{"compound": "Ni5Ga2Sb", "space_group": "I4/mmm", "system": "neutral Sb-on-Ga antisite, 32-atom cell, from the pure elements", "method": "HSE06", "remark": "doubtful: it includes the strain energy of another functional's geometry", "formation energy [eV]": 1.41}
{"compound": "Cs2RbAlCl6", "space_group": "Fm-3m", "system": "neutral Rb interstitial, 30-atom cell, from the pure elements", "method": "r2SCAN", "formation energy [eV]": 1.28}
{"compound": "tetragonal Sc2ZrGaN", "space_group": "P4/mmm", "system": "neutral Zr self-interstitial, 30-atom supercell, referenced to the pure elements", "method": "SCAN", "remark": "doubtful: it includes the strain energy of another functional's geometry", "formation energy [eV]": 3.99}
{"compound": "YI3", "system": "neutral I vacancy (2-fold site) in a sheet, I-rich environment, 32 atoms per supercell", "method": "LDA", "remark": "doubtful: it includes the strain energy of another functional's geometry", "formation energy [eV]": 3.55}
{"compound": "rhombohedral RbMg4Sb3", "space_group": "R-3m", "system": "neutral Rb vacancy, 32-atom supercell, referenced to the pure elements", "method": "HSE06", "remark": "doubtful: it includes the strain energy of another functional's geometry", "formation energy [eV]": 2.64}
{"compound": "rhombohedral LaNiCu2", "space_group": "R3m", "system": "neutral Cu vacancy (10-fold site), 32-atom supercell, referenced to the pure elements", "method": "GAM", "remark": "doubtful: it includes the strain energy of another functional's geometry", "formation energy [eV]": 0.61}
{"compound": "monoclinic Al2B4PAs5", "space_group": "Cm", "system": "neutral Al vacancy (next to 2 As and 2 P), 36-atom supercell, referenced to the pure elements", "method": "LDA", "remark": "doubtful: it includes the strain energy of another functional's geometry", "formation energy [eV]": 1.48}
{"compound": "Ag9Cu3Sn4", "space_group": "Pm", "system": "neutral Ag vacancy (site 2 of 9), 32-atom cell, from the pure elements", "method": "r²SCAN+D3(BJ)-ATM", "formation energy [eV]": 0.45}
{"compound": "tetragonal YAu2Al2", "space_group": "I4/mmm", "system": "neutral Al vacancy, 25-atom supercell, referenced to the pure elements", "method": "SCAN+rVV10", "remark": "doubtful: it includes the strain energy of another functional's geometry", "formation energy [eV]": 2.44}
{"compound": "monoclinic Sr2Ag2ZrS5", "space_group": "C2/m", "system": "neutral Ag vacancy, 30-atom supercell, referenced to the pure elements", "method": "mBEEF", "formation energy [eV]": 0.75}
{"compound": "monoclinic LaY5As6", "space_group": "C2/m", "system": "neutral As self-interstitial, 36-atom supercell, referenced to the pure elements", "method": "HSE06", "remark": "doubtful: it includes the strain energy of another functional's geometry", "formation energy [eV]": 3.12}
{"compound": "rhombohedral MgCo2BiO6", "space_group": "R3", "system": "neutral Co vacancy (site 1 of 2), 40-atom supercell, referenced to the pure elements", "method": "PBEsol", "formation energy [eV]": 2.68}
{"compound": "orthorhombic ordered Ga0.125Al0.875N", "space_group": "Fmm2", "system": "neutral Al vacancy (site 3 of 4), 48-atom supercell, referenced to the pure elements", "method": "r²SCAN+D4", "formation energy [eV]": 8.97}
{"compound": "rhombohedral Y8Ge3TeSe4", "space_group": "R-3m", "system": "neutral B interstitial defect, 32-atom supercell, referenced to the pure elements", "method": "r2SCAN", "formation energy [eV]": 2.35}
{"compound": "rhombohedral Sc4Ag2CuAl", "space_group": "R-3m", "system": "neutral Ag-on-Sc antisite (8-fold site), 32-atom supercell, referenced to the pure elements", "method": "r²SCAN+SOC", "formation energy [eV]": 0.95}
{"compound": "MgAg2TiSe4", "space_group": "I-4", "system": "neutral Se vacancy, 32-atom cell, from the pure elements", "method": "r²SCAN+rVV10", "formation energy [eV]": 2.99}